Simulation summary

Ta$_{5}$HfC$_{6}$ in #12 | PBEsol | volume per atom: 11.1 A^3/atom
orthorhombic In$_{2}$Ba$_{2}$O$_{5}$, tin substituting for indium | the study of a defect (r2SCAN, against HSE06's band edges) | energy of formation of the defect with the Fermi energy at the gap centre, in the growth limit that favours it: -0.27 eV
Nb$_{8}$Ga$_{7}$BO$_{32}$ in #8 | r2SCANh | E$_{form}$: -2.56 eV atom⁻¹
In$_{2}$CdSiN$_{4}$(110) in #121 | r2SCAN | specific surface energy: 1.72 J/m2
ordered Ta$_{0.5}$Nb$_{0.5}$ in #65 | r2SCAN | elongation of the equilibrium crystal shape: 1.01 | particle flatness (Wulff model): 1.004 | weighted surface energy of the Wulff shape: 2.47 J/m2 | ΔE$_{f}$ (5 nm particle): 0.350 eV atom⁻¹ | sphericity of the Wulff shape: 0.96
Cu$_{4}$La$_{3}$Ge$_{4}$(121) in #71 | r2SCAN | workfunction: 3.55 eV
IrNiSi in #62 | r2SCAN | bulk elastic modulus: 250 GPa
Ga$_{4}$GeSb$_{2}$S in #121 | HSE06 | calculated direct gap E$_{g}$^dir: 0.77 eV | calculated SOC-corrected band gap: 0.59 eV
V$_{3}$IrO$_{9}$ in #15 | r2SCAN | magnetic moment per atom: 0.00 μB/atom
InV2O6 in C2/m | HSE06 | calculated energy gap: 2.51 eV
Zr$_{8}$PoO$_{8}$Se$_{7}$ in #146 | r2SCANh | volume per atom: 16.9 A^3/atom
NiAs-type PtSb in #194 | r2SCAN | theoretical density: 12.55 g/cc | energy above the lowest-energy combination of other phases: 10 meV/atom | DOS(E$_{F}$): 0.43 per eV per atom
Sc2Hf2N3 in C2/m, (201) surface | r2SCAN | specific surface energy: 1.97 J/m2
Ba2Ni2CuN2 in Cmce | r2SCAN | theoretical density: 5.83 g/cc | energy above the lowest-energy combination of other phases: 53 meV/atom | atomization energy per atom: 4.29 eV atom⁻¹ | DOS(E$_{F}$): 0.30 per eV per atom
SiAs$_{4}$S$_{8}$(210) in #216 | r2SCAN+rVV10 | specific surface energy: 0.23 J/m2
Rb$_{3}$TaO$_{8}$ in #121 | r2SCAN+rVV10 | bulk elastic modulus: 39 GPa
MnHf$_{3}$N in #63 | r2SCAN | bulk elastic modulus: 136 GPa
epsilon-SnAg$_{3}$, carbon interstitial | r2SCAN | binding energy of a single interstitial C atom: -4.09 eV | effective volume of one added carbon atom: 10.5 Å3 | change in total cell magnetisation on addition of one carbon atom: 0.00 Bohr magnetons
Mg$_{32}$Bi$_{15}$AsO$_{72}$ in #143 | r2SCAN | theoretical density: 6.25 g/cc | energy above the lowest-energy combination of other phases: 9 meV/atom | atomization energy per atom: 4.52 eV atom⁻¹
hexagonal GaPtMn(10$\bar{1}$2) in #194 | r2SCAN | workfunction: 4.52 eV
Cd$_{5}$Ag$_{5}$Li$_{2}$ in #156 | r2SCAN+rVV10 | modulus of rigidity: 18 GPa | E: 49 GPa
ordered AgIn$_{0.5}$Ga$_{0.5}$S$_{2}$ in #121 | r2SCAN | magnetic moment per atom: 0.00 μB/atom
Ga$_{5}$As$_{3}$Te$_{3}$(120) in #25 | r2SCAN+rVV10 | specific surface energy: 0.68 J/m2
Ni$_{2}$MgY$_{2}$(100) in #127, NM calculation | r2SCAN | specific surface energy: 1.30 J/m2
Zr$_{3}$N in #167, phosphorus interstitial | r2SCAN | binding energy of a single interstitial P atom: 1.43 eV | effective volume of one added phosphorus atom: 14.3 Å3 | change in total cell magnetisation on addition of one phosphorus atom: 0.00 Bohr magnetons
Ga$_{36}$PN$_{35}$ in #156 | r2SCANh | volume per atom: 11.5 A^3/atom
Sn$_{3}$Ca$_{2}$O$_{8}$ in #12 | TASK | calculated difference between the minimum direct gap and the fundamental gap with the TASK functional: 0.27 eV
SrCoRuO5 in P21/c | HSE06 | calculated energy gap: 1.80 eV
ordered AgInSe$_{0.5}$S$_{1.5}$ in #5 | r2SCAN+rVV10 | volume per atom: 25.0 A^3/atom
PbS$_{2}$ in #140, nickel interstitial | the study of a defect (r2SCAN, against HSE06's band edges) | energy of formation of the defect with the Fermi energy at the gap centre, in the growth limit that favours it: 2.11 eV | interstitial formation energy at mid-gap (elemental reference): 0.82 eV
orthorhombic NiSmO$_{3}$ | r2SCAN (remark: 4f levels left out) | calculated energy gap: 0.00 eV
ordered Sc$_{0.25}$Ga$_{0.75}$N in #8, neutral nitrogen vacancy | r2SCAN | vacancy-induced Δμ$_{tot}$: 1 Bohr magnetons